Calculated properties

- α-Al2O3 [R-3c], Ga on Al's site next to Si on Al's site, charge +1: r2SCAN (remark: such values missed their lab check) ΔE_B(O 1s) w.r.t. perfect bulk (initial-state approx., 1 atom, 2.8 Å from defect center) 0.91 eV, ΔE_B(O 1s) w.r.t. perfect bulk (initial-state approx., 1 atom, 2.9 Å from defect center) 0.65 eV, ΔE_B(O 1s) w.r.t. perfect bulk (initial-state approx., 1 atom, 3.1 Å from defect center) 0.88 eV, initial-state O 1s BE shift vs. pristine bulk (one atom at 3.6 Å from the defect center, lower-valued of 2 distinct environments there) 0.55 eV, initial-state chemical shift of the oxygen 1s binding energy, referenced to the perfect lattice, for the atom with the higher value of 2 distinct kinds lying 3.6 Å from the centre of the defect 0.91 eV
- scission of the Si-N bond of SiF3-N(SiH3)2 (a Si3N4 model cluster) by OH⁻ in aqueous solution, 2 further explicit waters, etchant at 1 mol/L, associative path: ωB97M-V/SMD//B3LYP-D4 (remark: this method missed its lab check; no saddle was found, so a constrained structure stands in for it) electronic energy of the first transition state (Si–O bond formation with hydrogen transfer) with respect to the isolated reactants -24.6 kJ/mol